{"compound": "oxygen vacancy near the a-Al₂O₃/a-InGaZnO₄ interface", "system": "1.4 Å into the amorphous Al2O3 from interface 2, total charge +1, reaction: H in the O vacancy → the vacancy + H on a nearby anion", "method": "HSE", "remark": "one path at one site in one model; may include a change elsewhere in the stack; more than one step, with one saddle converged; the products have a lower arrangement; not checked against measurements", "activation energy for the reverse reaction, Ea,r [eV]": 1.01}